Calculated properties

With rev-vdW-DF2, we obtain for an ordered monolayer of the carboxylic acid C5H10O2 (R-COOH → RCOO* + H*, R = butyl, H* on a surface anion) on bare tetragonal SrTiO3(001), SrO-ended (3.3 molecules per nm², 1 per cell) (remark: this kind of calculation missed its lab check; such tilts were far too large) a tilt of the tails from the surface normal of 64 degrees. Calculations on an ordered monolayer of the amine C4H11N (R-NH2 → RNH2*, R = butyl) on bare WC(0001), ending in W (4.55 molecules per nm², 1 per cell) with rev-vdW-DF2 (remark: this kind of calculation missed its lab check; such tilts were far too large) yield a tilt of the tails from the surface normal of 23 degrees. With rev-vdW-DF2, we obtain for an ordered monolayer of the amine C12H27N (R-NH2 → RNH2*, R = dodecyl) on unmodified TiC (100) surface (5.36 molecules per nm², 1 per cell) (remark: this kind of calculation missed its lab check; such tilts were far too large) a tilt of the tails from the surface normal of 23 degrees. With rev-vdW-DF2, we obtain for an ordered monolayer of the phosphonic acid C8H19O3P (R-PO(OH)2 → RPO3H* + ½ H2, R = octyl) on clean platinum (111) surface (5 molecules per nm², 1 per cell) (remark: this kind of calculation missed its lab check; such tilts were far too large; includes a rearrangement of the surface) a tilt of the tails from the surface normal of 33 degrees. Calculations on an ordered monolayer of the phosphonic acid C11H26NO3P (R-PO(OH)2 → RPO3H* + H*, R = 11-aminoundecyl, H* on a surface anion) on clean α-Al$_2$O$_3$(0001) surface (2.56 molecules per nm², 1 per cell) with rev-vdW-DF2 (remark: this kind of calculation missed its lab check; such tilts were far too large; protons moved, so the layer isn't quite the equation's product; includes a rearrangement of the surface) yield a tilt of the tails from the surface normal of 64 degrees. With rev-vdW-DF2, we obtain for an ordered monolayer of the thiol C10H5F17S (R-SH → RS* + ½ H2, R = 1H,1H,2H,2H-perfluorodecyl) on clean rhodium (111) surface (2.3 molecules per nm², 1 per cell) (remark: this kind of calculation missed its lab check; such tilts were far too large) a tilt of the tails from the surface normal of 57 degrees.